Calculated properties

ZrSi2-type HfSi₂, r2SCAN-relaxed structure, c < a < b | HSE06 | specific Sharvin conductance, (111) plane: 0.376 ×10¹⁵ S/m²
B2 AuCd (Pm-3m) | RPBE (remark: not checked against measurements; the lattice has imaginary phonons at 295 K in one or more functionals) | specific Sharvin conductance, (001) plane: 0.793 ×10¹⁵ S/m² | specific Sharvin conductance, (110) plane: 0.773 ×10¹⁵ S/m² | specific Sharvin conductance, (111) plane: 0.803 ×10¹⁵ S/m² | ⟨G/A⟩ in the ballistic limit, averaged over all plane normals: 0.784 ×10¹⁵ S/m²
hexagonal Re₂Zr (P6₃/mmc, No. 194), cell and coordinates from the r²SCAN meta-GGA | r2SCAN | specific Sharvin conductance, (0001) plane: 0.657 ×10¹⁵ S/m² | specific Sharvin conductance, (10-10) plane: 0.613 ×10¹⁵ S/m² | specific Sharvin conductance, (11-20) plane: 0.620 ×10¹⁵ S/m² | specific Sharvin conductance, (10-11) plane: 0.646 ×10¹⁵ S/m²
delta-Ni₂Si | TASK (remark: not checked against measurements) | specific Sharvin conductance, (001) plane: 0.608 ×10¹⁵ S/m² | specific Sharvin conductance, (100) plane: 0.687 ×10¹⁵ S/m² | specific Sharvin conductance, (010) plane: 0.657 ×10¹⁵ S/m² | specific Sharvin conductance, (110) plane: 0.682 ×10¹⁵ S/m² | specific Sharvin conductance, (101) plane: 0.680 ×10¹⁵ S/m² | specific Sharvin conductance, (011) plane: 0.648 ×10¹⁵ S/m²